Relaxed structures from a DFT study of the reaction O-Ta(NtBu)(NEt2)2* + H2O → O-Ta(NtBu)(NEt2)(OH)* + HNEt2 (co-reactant's ligand exchange; following O-H* + Ta(NtBu)(NEt2)3 → O-Ta(NtBu)(NEt2)2* + HNEt2; the grafted Ta is bonded to two O of the surface) on hydroxylated monoclinic HfO2(-111), with 2.3 terminal OH and 2.3 bridging OH per nm²

They can include metastable forms and reference structures, such as a clean host or a free molecule. Learned potentials proposed many of the starting structures, and made any amorphous part.

A slab (C8H31Hf36N2O79Ta), relaxed in r2SCAN+rVV10 with the first 45 atoms held:
157
Lattice="11.8704 0 0 -4.9449 11.0328 0 0 0 30" pbc="T T F"
H 5.751 0.775 6.004
H 0.148 4.439 6
H 6.411 8.122 6.001
O 6.536 0.742 6.556
O 0.933 4.409 6.553
O 7.196 8.091 6.554
H 7.313 2.317 6.789
H 1.708 5.995 6.787
H -3.897 9.674 6.787
O 7.827 3.063 7.194
O 2.221 6.74 7.193
O -3.384 10.418 7.194
O 10.59 0.437 7.717
O 4.985 4.115 7.717
O -0.62 7.793 7.717
O 4.18 0.523 7.891
O -1.425 4.201 7.891
O 4.84 7.878 7.891
O 1.743 1.992 8.309
Hf 9.5 2.307 8.263
O 8.008 5.67 8.308
Hf 3.895 5.984 8.263
O 2.403 9.348 8.307
Hf -1.71 9.662 8.263
Hf 6.26 0.164 8.485
O 8.253 0.694 8.528
Hf 3.756 2.563 8.468
Hf 0.655 3.841 8.484
O 2.648 4.372 8.528
Hf -1.849 6.241 8.467
Hf 6.92 7.519 8.484
O -2.957 8.05 8.527
Hf 4.416 9.918 8.467
Hf 0.508 0.409 8.787
Hf 6.774 4.087 8.787
Hf 1.168 7.764 8.787
O 5.817 2.116 9.188
O 0.213 5.793 9.187
O 6.478 9.47 9.187
O -0.556 2.245 9.378
O 5.71 5.923 9.378
O 0.104 9.6 9.378
O 8.502 3.201 9.728
O 2.897 6.879 9.728
O -2.708 10.556 9.728
O 3.7 2.763 10.432
O -1.911 6.449 10.435
O 4.362 10.119 10.433
O 6.606 0.147 10.793
O 1.009 3.823 10.783
O 7.285 7.507 10.802
O 0.209 0.292 10.942
O 6.475 3.981 10.937
O 0.862 7.663 10.948
Hf 5.494 1.976 11.291
Hf -0.118 5.66 11.301
Hf 6.152 9.33 11.29
Hf -0.268 2.276 11.533
Hf 5.999 5.959 11.544
O 4.221 0.415 11.617
O -1.384 4.083 11.598
O 4.887 7.769 11.606
Hf 0.384 9.64 11.614
O 9.624 1.674 11.67
Hf 8.512 3.486 11.748
O 4.024 5.365 11.669
Hf 2.9 7.181 11.746
O -1.591 9.031 11.704
Hf -2.682 10.851 11.754
Hf 8.355 0.119 11.977
Hf 2.759 3.807 11.967
Hf -2.825 7.447 12.012
O 1.778 1.791 12.346
O 8.039 5.464 12.366
O 2.431 9.161 12.35
O 7.225 1.947 12.506
O 1.633 5.636 12.49
O -3.973 9.305 12.535
O 4.564 3.014 12.84
O 5.206 10.344 12.842
O -1.071 6.632 12.855
O -0.279 2.54 13.558
O 5.992 6.218 13.581
O 0.358 9.907 13.642
O 8.802 3.489 13.902
O 3.228 7.194 13.898
O 2.425 3.696 14.046
O -2.39 10.885 13.965
O 8.045 0.002 14.075
O -3.165 7.325 14.141
Hf 1.469 1.692 14.478
Hf 7.746 5.341 14.499
Hf 2.098 9.046 14.487
Hf -3.659 9.325 14.715
Hf 7.594 1.925 14.814
Hf 4.502 3.26 14.792
O 0.004 5.032 14.766
Hf 1.995 5.61 14.785
O 6.263 8.751 14.766
Hf 5.132 10.565 14.8
O 5.602 1.434 14.85
Hf -1.083 6.793 14.884
O 0.918 7.427 14.902
O 0.222 0.106 14.958
Hf -1.267 3.426 15.034
O 6.521 3.787 15.009
Hf 4.991 7.152 15.026
Hf -0.618 10.937 15.259
O 9.683 1.557 15.418
O 4.058 5.268 15.428
O -1.546 8.893 15.397
O 3.241 1.771 15.483
O 9.51 5.234 15.575
O 3.93 9.011 15.558
O 0.427 2.696 16.1
O 6.683 6.38 16.118
O 1.207 10.06 16.076
H 0.941 3.456 16.479
H 7.196 7.09 16.539
H 1.716 10.755 16.55
O 1.702 5.033 16.735
O 7.412 1.367 16.769
O -3.746 8.936 16.781
O -0.892 7.198 17.062
H 8.254 1.337 17.232
H 2.515 4.984 17.246
Ta -2.003 8.89 17.405
N -1.278 10.672 17.374
H 5.35 1.84 17.565
H 3.702 2.558 17.567
H -0.763 6.487 17.696
C 4.418 1.956 18.126
H 1.762 1.281 18.338
C 3.808 0.597 18.507
H 4.663 2.497 19.043
C 2.42 0.857 19.101
H 0.776 10.817 19.111
H -1.853 5.551 19.249
N -2.305 8.249 19.275
H 7.581 8.869 19.26
H -0.338 7.619 19.534
H -2.971 10.961 19.465
C -0.205 11.004 19.553
H 7.799 7.234 19.848
H 2.48 1.556 19.94
C -3.644 8.246 19.881
H -0.614 10.061 19.918
C -1.303 7.507 20.037
C -1.628 6.025 20.209
H 4.867 0.641 20.407
H -0.786 5.501 20.664
H -2.499 5.877 20.849
H -1.168 7.967 21.024
C -3.674 8.759 21.316
H -3.193 9.736 21.394
H 7.162 8.86 21.647
H -3.173 8.078 22.006

A slab (C8H31Hf36N2O79Ta), relaxed in r2SCAN+rVV10 with the first 45 atoms held:
157
Lattice="11.8704 0 0 -4.9449 11.0328 0 0 0 30" pbc="T T F"
H 5.751 0.775 6.004
H 0.148 4.439 6
H 6.411 8.122 6.001
O 6.536 0.742 6.556
O 0.933 4.409 6.553
O 7.196 8.091 6.554
H 7.313 2.317 6.789
H 1.708 5.995 6.787
H -3.897 9.674 6.787
O 7.827 3.063 7.194
O 2.221 6.74 7.193
O -3.384 10.418 7.194
O 10.59 0.437 7.717
O 4.985 4.115 7.717
O -0.62 7.793 7.717
O 4.18 0.523 7.891
O -1.425 4.201 7.891
O 4.84 7.878 7.891
O 1.743 1.992 8.309
Hf 9.5 2.307 8.263
O 8.008 5.67 8.308
Hf 3.895 5.984 8.263
O 2.403 9.348 8.307
Hf -1.71 9.662 8.263
Hf 6.26 0.164 8.485
O 8.253 0.694 8.528
Hf 3.756 2.563 8.468
Hf 0.655 3.841 8.484
O 2.648 4.372 8.528
Hf -1.849 6.241 8.467
Hf 6.92 7.519 8.484
O -2.957 8.05 8.527
Hf 4.416 9.918 8.467
Hf 0.508 0.409 8.787
Hf 6.774 4.087 8.787
Hf 1.168 7.764 8.787
O 5.817 2.116 9.188
O 0.213 5.793 9.187
O 6.478 9.47 9.187
O -0.556 2.245 9.378
O 5.71 5.923 9.378
O 0.104 9.6 9.378
O 8.502 3.201 9.728
O 2.897 6.879 9.728
O -2.708 10.556 9.728
O 3.7 2.763 10.432
O -1.911 6.45 10.435
O 4.363 10.119 10.433
O 6.606 0.147 10.793
O 1.009 3.823 10.783
O 7.286 7.508 10.803
O 0.209 0.291 10.943
O 6.475 3.981 10.937
O 0.862 7.663 10.948
Hf 5.494 1.976 11.291
Hf -0.119 5.661 11.302
Hf 6.152 9.329 11.29
Hf -0.267 2.276 11.532
Hf 6 5.96 11.543
O 4.221 0.415 11.618
O -1.384 4.083 11.598
O 4.887 7.769 11.606
Hf 0.384 9.64 11.613
O 9.625 1.674 11.67
Hf 8.513 3.486 11.747
O 4.024 5.365 11.668
Hf 2.9 7.181 11.745
O -1.591 9.031 11.704
Hf -2.682 10.85 11.754
Hf 8.356 0.119 11.977
Hf 2.759 3.808 11.967
Hf -2.825 7.447 12.014
O 1.778 1.791 12.346
O 2.431 9.161 12.35
O 8.04 5.465 12.366
O 7.226 1.947 12.505
O 1.632 5.637 12.49
O -3.974 9.304 12.538
O 4.565 3.016 12.839
O 5.207 10.342 12.844
O -1.071 6.633 12.858
O -0.279 2.541 13.558
O 5.992 6.219 13.578
O 0.358 9.905 13.641
O 8.803 3.489 13.901
O 3.226 7.193 13.897
O 2.425 3.697 14.046
O -2.391 10.883 13.964
O 8.045 0.002 14.074
O -3.164 7.326 14.145
Hf 1.469 1.692 14.478
Hf 7.747 5.339 14.497
Hf 2.098 9.046 14.487
Hf -3.658 9.326 14.72
O 5.603 1.433 14.843
Hf 7.594 1.925 14.812
Hf 4.502 3.26 14.791
O 0.004 5.033 14.768
Hf 1.995 5.61 14.787
O 6.266 8.751 14.773
Hf 5.133 10.565 14.801
Hf -1.083 6.794 14.889
O 0.918 7.427 14.909
O 0.222 0.106 14.958
Hf -1.267 3.426 15.035
O 6.522 3.788 15.01
Hf 4.989 7.152 15.024
Hf -0.616 10.936 15.256
O 9.682 1.557 15.419
O 4.061 5.269 15.428
O -1.545 8.897 15.402
O 3.243 1.769 15.475
O 9.51 5.233 15.575
O 3.93 9.011 15.556
O 0.428 2.695 16.099
O 6.687 6.385 16.113
O 1.209 10.063 16.074
H 0.943 3.454 16.48
H 7.205 7.11 16.502
H 1.721 10.764 16.538
O 1.708 5.026 16.734
O 7.405 1.367 16.767
O -3.743 8.941 16.793
O -0.902 7.195 17.069
H 8.244 1.339 17.235
H 2.521 4.978 17.245
Ta -1.999 8.898 17.414
N -1.267 10.678 17.38
H 5.274 1.945 17.451
H 3.582 2.538 17.613
H -0.818 6.482 17.708
C 4.39 1.99 18.094
C 3.924 0.585 18.512
H 7.192 7.004 18.647
H 1.828 1.102 18.656
H 1.006 10.92 18.832
H 4.684 2.535 18.994
C 2.629 0.755 19.313
N -2.263 8.27 19.292
C 0.08 11.024 19.399
H -0.254 7.796 19.543
H -1.591 5.593 19.554
H -4.102 9.218 19.614
C 7.394 7.12 19.712
H -0.215 10.044 19.773
H -2.615 10.843 19.77
C -3.572 8.324 19.958
H 2.765 1.488 20.113
H 7.829 6.189 20.071
C -1.196 7.672 20.087
H 6.437 7.266 20.219
H 5.217 0.639 20.259
C -1.371 6.196 20.439
H -0.455 5.814 20.894
H -1.08 8.247 21.018
H -3.404 8.463 21.034
H -2.183 6.045 21.15

A slab (C8H31Hf36N2O79Ta), relaxed in r2SCAN+rVV10 with the first 45 atoms held:
157
Lattice="11.8704 0 0 -4.9449 11.0328 0 0 0 30" pbc="T T F"
H 5.751 0.775 6.004
H 0.148 4.439 6
H 6.411 8.122 6.001
O 6.536 0.742 6.556
O 0.933 4.409 6.553
O 7.196 8.091 6.554
H 7.313 2.317 6.789
H 1.708 5.995 6.787
H -3.897 9.674 6.787
O 7.827 3.063 7.194
O 2.221 6.74 7.193
O -3.384 10.418 7.194
O 10.59 0.437 7.717
O 4.985 4.115 7.717
O -0.62 7.793 7.717
O 4.18 0.523 7.891
O -1.425 4.201 7.891
O 4.84 7.878 7.891
O 1.743 1.992 8.309
Hf 9.5 2.307 8.263
O 8.008 5.67 8.308
Hf 3.895 5.984 8.263
O 2.403 9.348 8.307
Hf -1.71 9.662 8.263
Hf 6.26 0.164 8.485
O 8.253 0.694 8.528
Hf 3.756 2.563 8.468
Hf 0.655 3.841 8.484
O 2.648 4.372 8.528
Hf -1.849 6.241 8.467
Hf 6.92 7.519 8.484
O -2.957 8.05 8.527
Hf 4.416 9.918 8.467
Hf 0.508 0.409 8.787
Hf 6.774 4.087 8.787
Hf 1.168 7.764 8.787
O 5.817 2.116 9.188
O 0.213 5.793 9.187
O 6.478 9.47 9.187
O -0.556 2.245 9.378
O 5.71 5.923 9.378
O 0.104 9.6 9.378
O 8.502 3.201 9.728
O 2.897 6.879 9.728
O -2.708 10.556 9.728
O 3.7 2.763 10.432
O -1.911 6.449 10.435
O 4.362 10.119 10.433
O 6.606 0.147 10.793
O 1.009 3.823 10.783
O 7.285 7.508 10.803
O 0.209 0.292 10.943
O 6.475 3.981 10.937
O 0.862 7.663 10.949
Hf 5.494 1.976 11.291
Hf -0.118 5.66 11.301
Hf 6.152 9.329 11.29
Hf -0.268 2.276 11.532
Hf 5.999 5.959 11.544
O 4.22 0.415 11.616
O -1.384 4.082 11.598
O 4.887 7.769 11.607
Hf 0.383 9.64 11.614
O 9.624 1.674 11.67
Hf 8.512 3.487 11.747
O 4.024 5.364 11.669
Hf 2.9 7.181 11.746
O -1.591 9.031 11.705
Hf -2.683 10.85 11.753
Hf 8.355 0.119 11.977
Hf 2.759 3.807 11.967
Hf -2.825 7.447 12.012
O 1.778 1.791 12.346
O 8.039 5.464 12.366
O 2.43 9.161 12.35
O 7.225 1.947 12.506
O 1.633 5.636 12.49
O -3.974 9.306 12.536
O 4.564 3.013 12.84
O 5.207 10.343 12.843
O -1.071 6.632 12.855
O -0.279 2.54 13.558
O 5.992 6.22 13.581
O 0.358 9.908 13.642
O 8.802 3.489 13.902
O 3.228 7.194 13.897
O 2.424 3.697 14.046
O -2.39 10.885 13.964
O 8.045 0.003 14.075
O -3.166 7.325 14.141
Hf 1.469 1.692 14.477
Hf 7.746 5.341 14.499
Hf 2.098 9.047 14.487
Hf -3.658 9.325 14.716
Hf 7.595 1.925 14.814
Hf 4.503 3.26 14.791
O 0.005 5.033 14.767
Hf 1.996 5.611 14.784
O 6.264 8.751 14.768
Hf 5.133 10.565 14.801
O 5.602 1.435 14.852
Hf -1.083 6.794 14.883
O 0.918 7.427 14.9
O 0.222 0.107 14.959
Hf -1.267 3.427 15.033
O 6.522 3.788 15.009
Hf 4.991 7.152 15.026
Hf -0.617 10.938 15.257
O 9.683 1.558 15.418
O 4.057 5.268 15.429
O -1.546 8.893 15.396
O 3.241 1.77 15.481
O 9.51 5.235 15.575
O 3.93 9.011 15.558
O 0.427 2.697 16.1
O 6.683 6.38 16.118
O 1.205 10.059 16.076
H 0.941 3.457 16.479
H 7.196 7.089 16.54
H 1.715 10.753 16.552
O 1.701 5.039 16.736
O 7.414 1.367 16.769
O -3.743 8.934 16.783
O -0.887 7.201 17.062
H 8.255 1.336 17.232
H 2.514 4.99 17.246
Ta -2 8.891 17.405
N -1.278 10.675 17.374
H 3.729 2.57 17.544
H 5.365 1.825 17.581
H -0.728 6.496 17.696
C 4.424 1.96 18.121
H 1.75 1.313 18.251
C 3.782 0.613 18.498
C 2.378 0.895 19.041
H 4.657 2.503 19.04
H 0.72 10.821 19.178
H -1.814 5.567 19.289
N -2.304 8.259 19.278
H 7.57 8.836 19.253
H -3.035 11.008 19.403
H -0.327 7.66 19.532
C -0.273 11.026 19.585
H 2.416 1.606 19.872
H 7.825 7.224 19.888
C -3.64 8.244 19.89
C -1.288 7.542 20.044
H -0.704 10.096 19.952
C -1.59 6.058 20.24
H 4.78 0.677 20.43
H -0.736 5.554 20.696
H -2.453 5.907 20.89
H -1.152 8.018 21.023
C -3.673 8.799 21.309
H -3.219 9.79 21.354
H 7.163 8.881 21.646
H -3.149 8.152 22.014

A slab (C8H31Hf36N2O79Ta), relaxed in r2SCAN+rVV10 with the first 45 atoms held:
157
Lattice="11.8704 0 0 -4.9449 11.0328 0 0 0 30" pbc="T T F"
H 5.751 0.775 6.004
H 0.148 4.439 6
H 6.411 8.122 6.001
O 6.536 0.742 6.556
O 0.933 4.409 6.553
O 7.196 8.091 6.554
H 7.313 2.317 6.789
H 1.708 5.995 6.787
H -3.897 9.674 6.787
O 7.827 3.063 7.194
O 2.221 6.74 7.193
O -3.384 10.418 7.194
O 10.59 0.437 7.717
O 4.985 4.115 7.717
O -0.62 7.793 7.717
O 4.18 0.523 7.891
O -1.425 4.201 7.891
O 4.84 7.878 7.891
O 1.743 1.992 8.309
Hf 9.5 2.307 8.263
O 8.008 5.67 8.308
Hf 3.895 5.984 8.263
O 2.403 9.348 8.307
Hf -1.71 9.662 8.263
Hf 6.26 0.164 8.485
O 8.253 0.694 8.528
Hf 3.756 2.563 8.468
Hf 0.655 3.841 8.484
O 2.648 4.372 8.528
Hf -1.849 6.241 8.467
Hf 6.92 7.519 8.484
O -2.957 8.05 8.527
Hf 4.416 9.918 8.467
Hf 0.508 0.409 8.787
Hf 6.774 4.087 8.787
Hf 1.168 7.764 8.787
O 5.817 2.116 9.188
O 0.213 5.793 9.187
O 6.478 9.47 9.187
O -0.556 2.245 9.378
O 5.71 5.923 9.378
O 0.104 9.6 9.378
O 8.502 3.201 9.728
O 2.897 6.879 9.728
O -2.708 10.556 9.728
O 3.7 2.769 10.433
O -1.911 6.448 10.433
O 4.363 10.121 10.432
O 6.606 0.149 10.793
O 1.011 3.82 10.785
O 7.285 7.507 10.801
O 0.211 0.292 10.943
O 6.474 3.981 10.938
O 0.861 7.664 10.949
Hf 5.492 1.978 11.291
Hf -0.115 5.657 11.298
Hf 6.15 9.33 11.289
Hf -0.267 2.275 11.533
Hf 5.999 5.961 11.545
O 4.221 0.415 11.612
O -1.382 4.08 11.597
O 4.885 7.77 11.601
Hf 0.385 9.641 11.614
O 9.626 1.675 11.67
Hf 8.512 3.486 11.746
O 4.026 5.365 11.679
Hf 2.899 7.182 11.746
O -1.589 9.029 11.707
Hf -2.68 10.849 11.751
Hf 8.355 0.12 11.977
Hf 2.758 3.809 11.978
Hf -2.827 7.445 12.007
O 1.783 1.788 12.348
O 2.431 9.164 12.348
O 8.041 5.463 12.365
O 7.226 1.949 12.506
O 1.633 5.638 12.486
O -3.973 9.305 12.533
O 4.557 3.006 12.844
O -1.075 6.622 12.85
O 5.208 10.344 12.842
O -0.273 2.537 13.561
O 6.007 6.243 13.577
O 0.363 9.915 13.642
O 8.811 3.492 13.9
O 3.222 7.209 13.903
O -2.384 10.88 13.964
O 8.049 0.004 14.075
O 2.41 3.69 14.065
O -3.159 7.327 14.139
Hf 1.481 1.686 14.473
Hf 7.744 5.342 14.497
Hf 2.101 9.05 14.489
Hf -3.659 9.325 14.709
Hf 7.6 1.925 14.817
Hf 4.504 3.255 14.797
O 0.007 5.03 14.779
Hf 2.018 5.624 14.8
O 6.267 8.753 14.765
Hf 5.136 10.566 14.8
O 5.611 1.428 14.859
Hf -1.081 6.792 14.869
O 0.904 7.437 14.897
O 0.226 0.108 14.957
Hf -1.266 3.43 15.026
O 6.529 3.785 14.999
Hf 4.992 7.152 15.031
Hf -0.609 10.935 15.264
O 9.692 1.561 15.419
O 4.084 5.248 15.355
O -1.527 8.885 15.403
O 3.243 1.759 15.49
O 9.506 5.234 15.584
O 3.936 9.016 15.557
O 0.437 2.696 16.115
O 6.684 6.379 16.119
O 1.211 10.055 16.083
H 0.966 3.411 16.517
H 7.193 7.089 16.543
H 1.722 10.749 16.558
O 7.427 1.364 16.769
O 1.822 5.35 16.785
O -3.747 8.95 16.775
O -0.944 7.112 17.096
H 8.269 1.331 17.231
H 1.051 5.766 17.186
Ta -2.007 8.883 17.395
N -1.272 10.657 17.381
H 5.381 1.789 17.596
H 3.758 2.565 17.574
H -1.296 6.394 17.632
C 4.443 1.933 18.139
H 1.762 1.305 18.242
C 3.786 0.593 18.509
C 2.379 0.884 19.039
H 4.687 2.467 19.06
H 7.551 8.895 19.228
H 0.713 10.79 19.203
H -1.962 5.505 19.338
N -2.349 8.229 19.258
H -3.044 11.002 19.398
H -0.402 7.543 19.527
C -0.285 10.991 19.599
H 2.414 1.598 19.866
H 7.733 7.275 19.866
C -3.686 8.277 19.867
H -0.722 10.056 19.948
C -1.365 7.485 20.042
C -1.731 6.021 20.275
H 4.757 0.631 20.455
H -0.904 5.496 20.754
H -2.608 5.92 20.915
H -1.211 7.975 21.012
C -3.699 8.835 21.285
H -3.195 9.802 21.332
H 7.14 8.97 21.616
H -3.212 8.164 21.995
